r2SCAN ΔSCF on r2SCAN+rVV10 geometries predicts that a surface Mo atom (bonded to O and 10 Mo, and to Cl of the adsorbate; 1.1 Å below the adsorbate-free surface's top heavy atom; one of 2 alike) beside intact adsorbed AlCl3 on Mo(110)-(2×1)-O (θ = 1/2, 3-fold hollow sites) (adsorbate coverage of 0.89 per nm²) (remark: its lab check passed, but had no case like this; at best metastable, as a reacted form is lower) has a core-level Mo 3d5/2 binding energy (from the Fermi level, calibrated to one measured line) of 227.91 eV, a core-level Mo 3d5/2 binding-energy shift (relative to the substrate's own line) of 0.02 eV, an initial-state part of the Mo 3d5/2 shift (relative to the substrate's own line) of 0.19 eV and a final-state (screening) part of the Mo 3d5/2 shift (relative to the substrate's own line) of -0.17 eV.